Crystal  System  Functional  Remark  ΔE, separated reactants → adsorbed products [eV]  ΔEr for non-interacting reactants going to non-interacting products [eV]
amorphous SiO2 surface bearing 4.1 OH groups per nm²  reaction Ru(tmm)(CO)3 → Ru(tmm)(CO)2* + CO (Ru(tmm)(CO)3 = tricarbonyl(trimethylenemethane)ruthenium) at a full inhibitor layer of 1,3-diisopropylimidazol-2-ylidene (bound by IiPr + H* → C9H17N2*; 0.7 per nm²), 1.45 nm² cell  optB88-vdW//r2SCAN+rVV10  not checked against measurements; one patch of a glass that a learned potential made; the slab has a lower form  -0.07  0.32